Formula & Symmetry & Theory & Computed E$_{gap}$ [eV] \\
\hline
calcium zinc aluminum silicide CaZn$_{2}$AlSi & I-4m2 & HSE & 0.00 \\